Simulation summary

We ran r2SCAN on the neutral point defect Cu_i in trigonal Ba3NiSb2O9 (P-3m1) (30-atom supercell) and found that its maximum atomic displacement in the host lattice is 1.182 Å.
When the point defect Sr_Ba in tetragonal BaMg2AgGa (I4mm) (sublattice concentration 1/5) is calculated with HSE06, the substitutional energy is 0.06 eV.